DFT results

Formula  Space group  Case  Theory  Result
KRbMg3GeP4  P2  -1.2% uniaxial strain along [001]  RS-DDH  calculated E_gap 1.85 eV
rhombohedral ordered SnS0.25Se0.75  R-3m  -3.6% strain along [1-100], no Poisson relaxation  PBEsol  lowest Γ-point phonon frequency excluding acoustic modes (imaginary reported as negative) 50.22 cm^-1